gaseous CuCl(PF3), name: chloro(trifluorophosphine)copper | G0W0@ωB97X-D3(BJ)//ωB97X-D3(BJ) (remark: not checked against measurements) | vertical ionization energy from occupied level 13 (counted from the HOMO, degenerate levels as one) 24.0 eV | vertical ionization energy from occupied level 14 (counted from the HOMO, degenerate levels as one) 39.9 eV
gaseous SnF2Br, name: bromodifluorotin | G0W0@ωB97X-D3(BJ)//ωB97X-D3(BJ) (remark: not checked against measurements) | vertical ionization energy from occupied level 13 (counted from the HOMO, degenerate levels as one) 18.0 eV | vertical ionization energy from occupied level 14 (counted from the HOMO, degenerate levels as one) 24.7 eV | vertical ionization energy from occupied level 15 (counted from the HOMO, degenerate levels as one) 35.6 eV
gaseous CuCl(C2H4), name: chloro(ethylene)copper | G0W0@ωB97X-D3(BJ)//ωB97X-D3(BJ) (remark: not checked against measurements) | vertical ionization energy from occupied level 13 (counted from the HOMO, degenerate levels as one) 22.8 eV | vertical ionization energy from occupied level 14 (counted from the HOMO, degenerate levels as one) 26.3 eV
gaseous Te(tBu), name: (tert-butyl)tellurium | G0W0@ωB97X-D3(BJ)//ωB97X-D3(BJ) (remark: not checked against measurements) | vertical ionization energy from occupied level 13 (counted from the HOMO, degenerate levels as one) 19.7 eV | vertical ionization energy from occupied level 14 (counted from the HOMO, degenerate levels as one) 22.6 eV | vertical ionization energy from occupied level 15 (counted from the HOMO, degenerate levels as one) 25.6 eV
gaseous MoCp(CO), name: carbonyl(cyclopentadienyl)molybdenum | G0W0@ωB97X-D3(BJ)//ωB97X-D3(BJ) (remark: not checked against measurements; a ground state's spin is unsure) | vertical ionization energy from occupied level 13 (counted from the HOMO, degenerate levels as one) 14.0 eV | vertical ionization energy from occupied level 14 (counted from the HOMO, degenerate levels as one) 17.1 eV | vertical ionization energy from occupied level 15 (counted from the HOMO, degenerate levels as one) 17.7 eV | vertical ionization energy from occupied level 16 (counted from the HOMO, degenerate levels as one) 18.2 eV | vertical ionization energy from occupied level 17 (counted from the HOMO, degenerate levels as one) 22.7 eV | vertical ionization energy from occupied level 18 (counted from the HOMO, degenerate levels as one) 26.9 eV
gaseous Si(OMe)2(OtBu), name: (tert-butoxo)dimethoxosilicon | G0W0@ωB97X-D3(BJ)//ωB97X-D3(BJ) (remark: not checked against measurements) | vertical ionization energy from occupied level 13 (counted from the HOMO, degenerate levels as one) 15.6 eV | vertical ionization energy from occupied level 14 (counted from the HOMO, degenerate levels as one) 15.8 eV | vertical ionization energy from occupied level 15 (counted from the HOMO, degenerate levels as one) 16.4 eV | vertical ionization energy from occupied level 16 (counted from the HOMO, degenerate levels as one) 17.4 eV | vertical ionization energy from occupied level 17 (counted from the HOMO, degenerate levels as one) 19.2 eV | vertical ionization energy from occupied level 18 (counted from the HOMO, degenerate levels as one) 22.4 eV
gaseous PtOCl2, name: dichlorooxoplatinum | G0W0@ωB97X-D3(BJ)//ωB97X-D3(BJ) (remark: not checked against measurements; a ground state's spin is unsure) | vertical ionization energy from occupied level 13 (counted from the HOMO, degenerate levels as one) 14.0 eV | vertical ionization energy from occupied level 14 (counted from the HOMO, degenerate levels as one) 14.0 eV | vertical ionization energy from occupied level 15 (counted from the HOMO, degenerate levels as one) 14.4 eV | vertical ionization energy from occupied level 16 (counted from the HOMO, degenerate levels as one) 14.5 eV | vertical ionization energy from occupied level 17 (counted from the HOMO, degenerate levels as one) 15.3 eV | vertical ionization energy from occupied level 18 (counted from the HOMO, degenerate levels as one) 15.6 eV
gaseous NbF5(SMe2), name: (dimethyl sulfide)pentafluoroniobium | G0W0@ωB97X-D3(BJ)//ωB97X-D3(BJ) (remark: not checked against measurements) | vertical ionization energy from occupied level 13 (counted from the HOMO, degenerate levels as one) 16.7 eV | vertical ionization energy from occupied level 14 (counted from the HOMO, degenerate levels as one) 17.2 eV | vertical ionization energy from occupied level 15 (counted from the HOMO, degenerate levels as one) 17.3 eV | vertical ionization energy from occupied level 16 (counted from the HOMO, degenerate levels as one) 20.8 eV | vertical ionization energy from occupied level 17 (counted from the HOMO, degenerate levels as one) 23.9 eV | vertical ionization energy from occupied level 18 (counted from the HOMO, degenerate levels as one) 26.3 eV
gaseous WO(OMe), name: methoxooxotungsten | G0W0@ωB97X-D3(BJ)//ωB97X-D3(BJ) (remark: not checked against measurements) | vertical ionization energy from occupied level 13 (counted from the HOMO, degenerate levels as one) 31.1 eV